Calculated properties

HSE06 on r²SCAN geometries run on amorphous In-Ga oxide (In:Ga = 1:5), Ga atom (bonded to 5 O; 3.99 Å from the defect) at an O vacancy holding two H (charge +2; as one H on metal and a hydroxyl; the missing O was bonded to 3 Ga; nearest metals Ga at 1.8 Å, Ga at 2.1 Å, Ga at 2.1 Å, Ga at 3.1 Å and Ga at 3.6 Å) (remark: such values missed their lab check; a learned potential made the glass; the sign means little, as η is near 1) finished: NQCC C_Q for Ga-71 = -13.1 MHz
rev-vdW-DF2 run on the reaction CH3C* → CH3* + C* on Al/Cu-terminated θ-CuAl2(101) (remark: this method missed its lab check) finished: intrinsic activation energy of the surface step, from the adsorbed reactant = 1.52 eV
r²SCAN on r²SCAN+rVV10 geometries run on a free-standing (111) film of 10 cation layers cut from polar orthorhombic (Pca21) Hf0.5Zr0.5O2, polar axis c, Hf and Zr in alternate planes, bare (remark: not checked against measurements; includes the effect of the field from its faces' net charge) finished: surface excess energy per unit area relative to the parent crystal, averaged over both sides = 1.557 J m-2, total energy relative to the bulk m-phase (P21/c) = 275.2 meV per cation
PBEsol on r²SCAN+rVV10 geometries run on free-standing rutile (P42/mnm) TiO2(110) slab with 6 cation layers, 2 × 1 lateral supercell, no passivation, Zn_Ti ×1 and V_O ×1 per 38 Å² cell, dopants in the outermost cation plane (remark: the same calculation in r2SCAN+rVV10 missed its lab check) finished: dopant segregation energy referenced to the mid-film site, negative when segregation is favored = -0.265 eV per Zn
HISS run on F on O's site in amorphous In-Ga-Zn oxide (In:Ga:Zn = 2:1:1), at an O site originally bonded to Zn at 1.97 Å, In at 2.16 Å, In at 2.18 Å, In at 2.26 Å (remark: a learned potential made the glass; not checked against measurements; one site in one model) finished: Fermi level, counted upwards from the conduction band minimum, at which the ion takes two electrons and parts into a neutral O vacancy and a distant ion (charge +1) = 0.52 eV
RPBE on r²SCAN geometries run on Ti2AlC (space group P63/mmc), Hf on Ti's site (remark: not checked against measurements) finished: solution energy of Hf relative to bulk Hf and bulk Ti = 0.26 eV
r2SCAN meta-GGA run on monoclinic hafnium oxide, defect pair of a substitutional La impurity at the Hf site and a substitutional C impurity at the O site, O site, CN = 3 (Hf), d_avg = 2.08 Å, M = 2 μB (q = +1), 1 μB (q = 0), metastable at q = 0 (remark: it has rearranged away from the named sites; one charge is never the lowest (negative U); such values missed their lab check) finished: luminescence band width at 0 K for capture of an electron by the defect with charge +1 = 0.45 eV
HSE06 ΔSCF on r²SCAN geometries run on amorphous indium gallium zinc oxide with an atomic ratio of In:Ga:Zn = 1:1:4, nearest metal to an H on metal at an O vacancy holding one H (charge +1) (remark: not checked against measurements; a learned potential made the glass; some sites include a lasting rearrangement of the glass) finished: intersite spread in the chemical shift of the Ga 2p photoelectron binding energy (1σ, restricted to the 8 sites where that atom is Ga) = 0.19 eV, intersite spread in the chemical shift of the Zn 2p photoelectron binding energy (1σ, restricted to the 9 sites where that atom is Zn) = 0.30 eV
r2SCAN meta-GGA run on NbC (niobium carbide) (space group #225), vacancy-mediated Hf diffusion, replacing niobium, with a niobium-site vacancy as its partner (remark: not checked against measurements) finished: solute–vacancy binding energy (positive = attractive) = -0.03 eV
HSE06 on r²SCAN geometries run on amorphous In-Ga-O with In:Ga = 1:1, Ga atom (bonded to 4 O; 3.66 Å from the defect) at an O vacancy with one H 2.1 Å away (charge -1; as H on metal; the missing O was bonded to 2 In and 1 Ga; the metals nearest to the vacant site are Ga at 1.6 Å, In at 2.0 Å, In at 2.2 Å, In at 3.7 Å and Ga at 3.7 Å) (remark: such values missed their lab check; a learned potential made the glass; it may ionize in a larger cell; metals trap two of the electrons, and in HSE06 such forms are almost never as stable as charge +1; the sign means little, as η is near 1) finished: NQCC C_Q for Ga-71 = 22.0 MHz
rev-vdW-DF2 run on the reaction MoOCl3* → MoOCl2* + Cl* on Mo(110) precovered with 10.7 NH per nm², 1.12 nm² cell (remark: the layer rearranges into a higher form than its reference, and a lower one may exist) finished: stretched Mo-Cl bond length in the TS geometry (bond breaking) = 3.50 Å, transition-state imaginary-mode wavenumber with immobile slab atoms, sign dropped = 33 cm-1, net adsorbate charge at the transition state from Bader analysis = -1.78 e, zero-point energy correction to the forward activation energy = -0.01 eV
r²SCAN-D4//ωB97X-D3(BJ) run on gas-phase ligand exchange WH2Cp2 + SiH3N(CH3)2 → WH(N(CH3)2)Cp2 + SiH4 (remark: not checked against measurements) finished: 298 K reaction enthalpy = 68.2 kJ mol⁻¹
PBEsol on HSE06 geometries run on α-quartz SiO2 (space group P3221), Ge on Si's site next to interstitial Cu, charge 0, spin 1/2, about C1 symmetry, nucleus: Cu with 2 O at 1.93 to 1.98 Å and 1 Ge at 2.33 Å, part of the defect and with the most spin (remark: not checked against measurements; this charge is never the stable one) finished: ⁶³Cu quadrupole coupling constant CQ = 23.5 MHz
DFT (PBEsol) run on Nb monomer at a close-packed step on Ir(100) (remark: the same calculation in r2SCAN+rVV10 missed its lab check on metal adatoms) finished: step-foot adsorption energy, E_ads = E(slab+atom) − E(slab) − E(atom) = -9.355 eV
r²SCAN molecular dynamics run on initially bare TiN(100), then modified (added F: 2.8 per nm²), recoil ejection of TiF from the surface, kick along the outward normal to the group TiF as a whole, which has 5 Ti-N bonds to the surface and whose Ti lies 1.82 Å below the highest atom, 0.71 nm² cell at 0 K, one trajectory after a recoil of 8.526 eV finished: ΔPE at 10.35 fs = 0.71 eV, ΔPE at 22.29 fs = 2.44 eV, ΔPE at 35.94 fs = 4.58 eV, ΔPE at 55.16 fs = 5.71 eV, ΔPE at 77.61 fs = 6.97 eV, ΔPE at 111.3 fs = 7.36 eV
optB88-vdW on rev-vdW-DF2 geometries run on unfunctionalized GaN(10-10), ordered monolayer of the alcohol C4H10O (R-OH → RO* + H*, R = butyl, H* on a surface anion), 4.06 molecules per square nanometre, with 2 in the computational cell (remark: not checked against measurements) finished: monolayer formation energy per molecule from the uncoated substrate and the vapor (negative values favorable) = -2.90 eV